In2ZrN2 (#166) by DFT (LDA) (remark: doubtful: the gap is so narrow that the bands may be inverted) => direction-averaged hole mass m_h (harmonic mean) 0.147 m_0
ScZrBi (#139) by DFT-HSE06 => lowest optical phonon frequency at Γ (imaginary shown as negative) 67.37 cm^-1
Cd3Mn3Se4Te2 (P3m1), on the lattice of Mg3Mn3Se4Te2 by HLE17 => maximum atom-resolved spin moment 4.540 Bohr magnetons
Ag2Sc2S3Se (C2), +2% biaxial strain in the (001) plane by DFT-PBEsol => calculated E_g (direct) 1.933 eV
Al2Se2ClBr (#8) by TASK (remark: doubtful) => direction-averaged hole mass m_h (harmonic mean) 1.255 m_0
PdNi2Tl (#123) by DFT-r2SCAN => total magnetic moment per atom 0.23 μB/atom
Ba2Lu2O5 (#123) by SCAN+rVV10 => direction-averaged hole mass m_h (harmonic mean) 1.501 m_0
MnGa2In6 (#189) by DFT-r2SCAN => V/N 23.0 Å3/atom